compound	space group	case	functional	remark	substitution energy E_sub [eV]
InAl2NAs2	Cm, #8	O(N) defect, substituted fraction x = 1/6	HSE06 hybrid DFT	-	-2.78
ordered W0.75Mo0.25Se0.75Te1.25	P3m1, #156	substitutional vanadium on the W site (next to 6 Se), substituted fraction x = 1/9	HSE06 hybrid DFT	doubtful: it includes the strain energy of another functional's geometry	-0.48
MgCd3Hg4Te8	Pm	Bi substituting for Hg (site 1 of 4), 1 in 8	r2SCAN meta-GGA	doubtful	1.27
Zr3SiN	Cmcm	Ge substituting for Si, 1 in 6	r2SCAN meta-GGA	-	0.00
CdHg2S3	Cc	P substituting for S (site 3 of 3), 1 in 18	HSE06 hybrid DFT	doubtful: it includes the strain energy of another functional's geometry	2.13
Pt5AlSi	P4/mmm	Cd substituting for Al, 1 in 4	r2SCAN+SOC	doubtful	2.00
W2FeB2	P4/mbm, #127	Al(B) defect, substituted fraction x = 1/12	r2SCAN meta-GGA	-	2.98
CdPtRh2O6	Cmmm, #65	S(O) defect (2-fold site), substituted fraction x = 1/24	DFT (PBEsol)	-	1.70
BaSrMgIn	F-43m, #216	Ag(Mg) defect, substituted fraction x = 1/8	r2SCAN meta-GGA	doubtful	-0.20
SrIn5	F-43m, #216	Cd(In) defect (6-fold site), substituted fraction x = 1/20	HSE06 hybrid DFT	doubtful	0.01
A15 V3Ir	Pm-3n, #223	W(Ir) defect, substituted fraction x = 1/8	DFT (PBEsol)	-	1.80
Ti4Pt3NiGe4	R3m, #160	Co(Ni) defect, substituted fraction x = 1/4	HSE06 hybrid DFT	-	1.08
Ti5Si2Bi	Fmmm, #69	Al(Si) defect, substituted fraction x = 1/8	DFT (PBEsol)	-	1.66
RuAl2	I4/mmm, #139	Hg(Al) defect, substituted fraction x = 1/18	r2SCAN meta-GGA	doubtful	2.55
cotunnite hafnia	-	Na(Hf) defect, substituted fraction x = 1/8	mBEEF	doubtful: it includes the strain energy of another functional's geometry	10.81
WMoS3Se	P-3m1	I substituting for Se, 1 in 6	MACE-MPA-0+D3(BJ) (machine-learned potential)	-	0.98
Ag2CdSiS2Se2	C2, #5	Ca(Ag) defect, substituted fraction x = 1/8	r2SCAN meta-GGA	-	-2.13
ordered AgIn0.5Ga0.5SeTe	C2, #5	Br(Se) defect, substituted fraction x = 1/8	r2SCAN meta-GGA	-	0.71
ordered Si0.5Ge0.25Sn0.25	Pmm2, #25	Bi(Sn) defect (next to 2 Ge and 2 Sn), substituted fraction x = 1/8	MACE-MPA-0 (machine-learned potential)	-	0.42
Ti3TaGa2C2	P3m1, #156	Cl(C) defect (next to 6 Ti), substituted fraction x = 1/8	MACE-MPA-0 (machine-learned potential)	-	1.97
Ga2Se5	I4/m, #87	Si(Ga) defect, substituted fraction x = 1/8	r2SCAN meta-GGA	-	1.58
Zn3S2Se	P-4m2, #115	Bi(Se) defect, substituted fraction x = 1/8	r2SCAN+D3(BJ)	doubtful: it includes the strain energy of another functional's geometry	3.17
Ca5Sb3	P63/mcm, #193	Bi(Sb) defect, substituted fraction x = 1/12	r2SCAN meta-GGA	-	0.42
trirutile-type MgBi2O6	-	Sc(Bi) defect, substituted fraction x = 1/8	DFT (PBEsol)	doubtful	-3.33
Y2CrFe	R3m, #160	Mn(Cr) defect, substituted fraction x = 1/7	DFT-LDA	doubtful: it includes the strain energy of another functional's geometry	-0.48
Ca2TiNi3As4	C222, #21	Sn(As) defect (site 2 of 3), substituted fraction x = 1/12	r2SCAN meta-GGA	doubtful: it includes the strain energy of another functional's geometry	0.98
WFePd6	P4/mmm, #123	Mn(Fe) defect, substituted fraction x = 1/4	HSE06 hybrid DFT	doubtful: it includes the strain energy of another functional's geometry	-2.46
Ag2SiTe3	Cm	Hg substituting for Ag, 1 in 12	DFT (PBEsol)	doubtful	0.39
Ta2PdS6	C2/m, #12	Ir(Ta) defect, substituted fraction x = 1/6	vdW-DF2	-	3.65
1T-HfSe2	P-3m1	Pb substituting for Hf, 1 in 9	SevenNet-l3i5 (machine-learned potential)	doubtful: it includes the strain energy of another functional's geometry	3.81
Ca5PdGa2	Fmmm, #69	Cd(Ga) defect, substituted fraction x = 1/8	DFT (PBEsol)	-	0.46
In5N3P2	Cm, #8	Pb(In) defect (site 3 of 5), substituted fraction x = 1/15	r2SCAN+SOC	doubtful: it includes the strain energy of another functional's geometry	1.52